wurtzite GaN in P63mc, Li on Ga's site next to interstitial Li, charge -1 / r²SCAN (remark: such values missed their lab check, which had only other elements) / initial-state E_B(defective) − E_B(pristine) for Ga 2p, averaged over 2 atoms 2.8 Å from the defect center: -0.28 eV / initial-state E_B(defective) − E_B(pristine) for Ga 2p, averaged over 2 atoms 2.9 Å from the defect center: -0.41 eV / Ga 2p initial-state CLS (binding-energy scale, perfect-crystal reference) of one atom at a distance of 3.3 Å from the defect centre: -0.52 eV / initial-state E_B(defective) − E_B(pristine) for Ga 2p, averaged over 2 atoms 3.7 Å from the defect center: -0.65 eV / Ga 2p initial-state CLS (binding-energy scale, perfect-crystal reference) of one atom at a distance of 3.8 Å from the defect centre: -0.64 eV / Ga 2p initial-state CLS (binding-energy scale, perfect-crystal reference) of one atom at a distance of 3.9 Å from the defect centre: -0.21 eV
zinc-blende GaAs in F-43m, defect pair of a B-on-Ga substitution and an As antisite on the Ga site, net charge +2 e / r²SCAN (remark: such values missed their lab check, which had only other elements; one k-point can split like atoms by about 0.3 eV) / initial-state E_B(defective) − E_B(pristine) for Ga 2p, averaged over 2 atoms 3.4 Å from the defect center: 0.57 eV / initial-state E_B(defective) − E_B(pristine) for Ga 2p, averaged over 2 atoms 4.4 Å from the defect center: 0.42 eV / initial-state E_B(defective) − E_B(pristine) for Ga 2p, averaged over 2 atoms 5.2 Å from the defect center: 0.35 eV / Ga 2p initial-state CLS (binding-energy scale, perfect-crystal reference) of one atom at a distance of 5.9 Å from the defect centre: 0.40 eV
zinc-blende GaP, defect pair of a S-on-P substitution and a N-on-P substitution, net charge +1 e / r²SCAN (remark: such values missed their lab check, which had only other elements; one k-point can split like atoms by about 0.3 eV) / Ga 2p initial-state CLS (binding-energy scale, perfect-crystal reference) of one atom at a distance of 4.2 Å from the defect centre: 0.80 eV / initial-state E_B(defective) − E_B(pristine) for P 2p, averaged over 3 atoms 5.0 Å from the defect center: 0.20 eV